Computed values

| Crystal | System | Theory | Remark | Result |
|---|---|---|---|---|
| HCOOH adsorbed on Mo(321) precovered with 3.0 (CH3)3CN per nm² | 1.67 nm² cell | optB88-vdW//rev-vdW-DF2 | the same calculation in rev-vdW-DF2 missed its lab check on clean surfaces; the layer rearranges into a lower form than its reference; the search may have missed a lower arrangement of the layer | adsorption energy E_ads (negative = bound) -1.47 eV |
| Hf(NMe2)4 adsorbed on GaAs(100)-(2×2), ending in As-S pairs | coverage 0.78 per nm², intact | RPBE-D3//r²SCAN+rVV10 | not checked against measurements; a bond of the surface opens | adsorption energy (negative if bound) -1.03 eV |
| HI on CO-precovered Ir(111) (7.8 CO/nm²) | 1.03 nm² cell | rev-vdW-DF2 | this method missed its lab check on clean surfaces; the layer rearranges into a higher form than its reference, and a lower one may exist; an adsorbed state may be short-lived | adsorption energy E_ads (negative = bound) -0.34 eV; adsorption energy difference from the bare surface (positive if weaker) 0.37 eV |
| SiCl3F–NiSi(010) adsorption system (nickel/silicon surface termination, Miller indices in the b < a < c setting) | - | r²SCAN+rVV10//rev-vdW-DF2 | the same calculation in rev-vdW-DF2 missed its lab check | adsorption energy E_ads (negative = bound) -0.44 eV; energy of formation from HF(g), SiH4(g), HCl(g) and H2(g) -4.30 eV |